Computed values

a-In–Ga–Zn–O with cation ratio In:Ga:Zn = 2:2:1, O atom (bonded to 1 In and 2 Ga at 1.85 to 2.11 Å), quenched, defect-free, sample ID 8; LAK on r²SCAN geometries (remark: such values missed their lab check; a learned potential made the glass); quadrupole coupling C_Q of ¹⁷O: 4.83 MHz
ordinary Ga–O bond in the vicinity of the interface of amorphous HfO2 on amorphous InGaZnO4, 1.4 Å into the amorphous InGaZnO4 from interface 2, total charge 0, reaction: among the atoms of Ga-O + H2, a step that breaks Ga-O and H-H and forms Ga-O, In-H, Zn-O and O-H; HSE06 (remark: one path at one site in one model; not checked against measurements); reaction energy (final less initial state): -0.18 eV
intermediate minimum on the potential energy surface for the gas-phase oxidative addition Ru(CH2CHCH2)2 + SiH2Cl2 → RuH(CH2CHCH2)2(SiHCl2), in the singlet state, with the new bonds and those yet to be cleaved; ωB97X-D3(BJ); Si-H distance (bond that the reaction breaks): 1.87 Å; Si-H Mayer bond order (bond that the reaction breaks): 0.32; Ru-Si distance (bond that the reaction forms): 2.27 Å; Ru-Si Mayer bond order (bond that the reaction forms): 0.90; Ru-H distance (bond that the reaction forms): 1.64 Å; Ru-H Mayer bond order (bond that the reaction forms): 0.61
gaseous Ga2(C8H14BO)2(Me)4 (C8H14BO has SMILES [O-]B1C2CCCC1CCC2), from the crystal with space group Ibam, 2 formula units per primitive cell; rev-vdW-DF2; dipole moment: 0.00 D; mean Ga-O bond length: 1.999 Å; mean Ga-C bond length: 1.962 Å
isolated neutral Ca–Br diatomic system, lowest state found, E(AB) − E(A) − E(B); scalar-relativistic CCSD(T) (remark: not checked against measurements); interaction energy (1.6 Å apart): 12.76 eV; interaction energy (1.8 Å apart): 4.166 eV; interaction energy (2 Å apart): -0.291 eV; interaction energy (2.2 Å apart): -2.433 eV
clean TiN(100) surface, reaction Mo(NtBu)2(NMe2)2 → Mo(NtBu)2(NMe2)* + NMe2* (Mo(NtBu)2(NMe2)2 = bis(tert-butylimido)bis(dimethylamido)molybdenum) at a full inhibitor layer of butanethiol (bound by BuSH → C4H9S* + ½ H2; 5.6 per nm²), less one molecule per cell,, surface cell area 1.78 nm², p = 10 Pa; transition-state theory on optB88-vdW//r²SCAN+rVV10 (remark: not checked against measurements; a surface atom is drawn up, over an unknown barrier; from a constrained structure, not a true saddle; its electronic state is in doubt; the reference layer relaxed to a lower form; with estimated vibrations); Arrhenius activation energy of the reaction from the adsorbed state (250 °C): 5.56 eV; log10 of the rate constant of the reaction from the adsorbed state in s⁻¹ (250 °C): -45.0; log10 of the reaction probability per collision (250 °C): -56.3
a-In–Ga–Zn–O with cation ratio In:Ga:Zn = 1:1:4, Ga atom (neighbours O at 1.81, 1.81 and 1.84 Å; H at 1.73 Å; nearest metal Zn at 2.72 Å; 1.73 Å from the defect) at an O vacancy holding two H (charge 0; as two H on metals; the missing O was bonded to 1 Ga and 2 Zn; nearest metals Zn at 1.8 Å, Zn at 1.9 Å, Ga at 2.4 Å, Zn at 3.3 Å and Ga at 3.3 Å); LAK ΔSCF on r²SCAN geometries (remark: not checked against measurements; a learned potential made the glass); core-level Ga 2p binding-energy shift (relative to its element's mean in the defect-free film): 0.43 eV
CCHCHC(C)CHC_ads on rhodium (111); rev-vdW-DF2; shortest bond from adsorbate C to surface Rh: 1.95 Å; longest C-C bond length within the adsorbate: 1.47 Å